CoNiGeSi (P21/m), (010) surface, 8.1 Å film
functional: DFT-PBEsol
surface energy per unit area: 2.07 J m⁻²

monoclinic TaNbP2 (#8), (010) surface, film thickness 6.6 Å
functional: DFT-PBEsol
surface energy per unit area: 2.93 J m⁻²